ScRbI₃ in P6₃/mmc by r2SCAN+rVV10 → transport spin polarization for the optimal current direction 0.0 %, maximum altermagnetic spin splitting 0.00 eV, mean altermagnetic band splitting 0.000 eV, energy of the lowest non-altermagnetic order relative to the lowest altermagnetic order -1.3 meV per magnetic atom
Fe(OH)Cl in Cmc21 by r2SCAN → transport spin polarization for the optimal current direction 0.0 %, maximum altermagnetic spin splitting 0.00 eV, mean altermagnetic band splitting 0.000 eV, energy of the lowest non-altermagnetic order relative to the lowest altermagnetic order -163.5 meV per magnetic atom
VOBr in Pmmn by r2SCAN+U → transport spin polarization for the optimal current direction 0.0 %, maximum altermagnetic spin splitting 0.00 eV, mean altermagnetic band splitting 0.000 eV
Tc₂Sm₂O₇ in Fd-3m by r2SCAN → transport spin polarization for the optimal current direction 0.0 %, maximum altermagnetic spin splitting 0.00 eV, mean altermagnetic band splitting 0.000 eV, energy of the lowest non-altermagnetic order relative to the lowest altermagnetic order -6.8 meV per magnetic atom
CoLuH₃ in Cmcm by r2SCAN → transport spin polarization for the optimal current direction 0.0 %, maximum altermagnetic spin splitting 0.00 eV, mean altermagnetic band splitting 0.000 eV
CrNi₄Cl₁₀ in P-1 by r2SCAN+U+rVV10 → transport spin polarization for the optimal current direction 0.0 %, maximum altermagnetic spin splitting 0.00 eV, mean altermagnetic band splitting 0.000 eV
CrCoI₄ in Pc by r2SCAN+U+rVV10 → transport spin polarization for the optimal current direction 0.0 %, maximum altermagnetic spin splitting 0.00 eV, mean altermagnetic band splitting 0.000 eV, energy of the lowest non-altermagnetic order relative to the lowest altermagnetic order -0.3 meV per magnetic atom
vanadium(III) chloride in P-1 by r2SCAN+U+rVV10 → transport spin polarization for the optimal current direction 0.0 %, maximum altermagnetic spin splitting 0.00 eV, mean altermagnetic band splitting 0.000 eV